First-principles data

compound  symmetry  case  theory  remark  result
Nb2NiPt  #12  -  DFT (LDA)  doubtful: it includes the strain energy of another functional's geometry  alloy formation enthalpy from the Pmma parent compounds NbPt and NbNi 24.43 meV per atom
ordered Hf0.5Zr0.5N  #187  (11-20) slab, thickness t = 6.3 Å  MACE-MPA-0 (machine-learned potential)  -  surface energy 2.19 J/m²
Rh7Pt  #225  silver substituting for platinum (AgPt), 1 in every 4 substituted  SevenNet-l3i5 (machine-learned potential)  -  substitutional energy 0.74 eV
La3IrPt2  #12  palladium substituting for platinum (PdPt) (site 2 of 2), 1 in every 12 substituted  PET-OMat-S (machine-learned potential)  -  substitutional energy 0.69 eV